DFT results

At the transition-state theory on HSE06-D3(BJ)//r2SCAN+rVV10 level, the reaction [C2H3O2]* + Ru(tmm)(CO)3 → [C2H3O2]Ru(tmm)(CO)2* + CO (Ru(tmm)(CO)3 = tricarbonyl(trimethylenemethane)ruthenium) at a full inhibitor layer of acetic acid (bound by AcOH + OH* → C2H3O2* + H2O; 3.4 per nm²) on a-SiO2 slab with 4.1 surface OH per nm² (1.45 nm² cell, gas at 10 Pa) (remark: not checked against measurements; an unconfirmed saddle; one patch of a glass that a learned potential made; the slab has a lower form; with estimated vibrations) shows an Arrhenius activation energy of the reaction from the adsorbed state at 250 °C of 1.83 eV, a base-10 logarithm of the unimolecular rate constant from the adsorbed state in s⁻¹ at 250 °C of -5.7, a log10 of the back-reaction rate constant in s⁻¹ at 250 °C of 7.4 and a log10 of the reaction probability at 250 °C of -18.1.